First-principles data

pyrochlore Lu2V2O7 (Fd-3m), temperature: 300 by Boltzmann equation in the hybrid HSE06 → phonon ⟨Γ/ω⟩ at 300 K (HSE06, BTE) 17.60 %
Zn2(NH2)Br3 (C2), temperature: 300 by Boltzmann equation in the hybrid HSE06 → phonon ⟨Γ/ω⟩ at 300 K (HSE06, BTE) 53.88 %
CoAl5(BO3)6 (P321, #150) by Boltzmann equation in the hybrid HSE06 → phonon ⟨Γ/ω⟩ at 300 K (HSE06, BTE) 0.56 %
Cu2NiGeO4 (C2/m, #12), temperature: 300 by Boltzmann equation in the hybrid HSE06 → phonon ⟨Γ/ω⟩ at 300 K (HSE06, BTE) 1.15 %, fractional contribution of the wave-like channel to κph at T = 300 K (BTE, HSE06 force constants) 0.84 %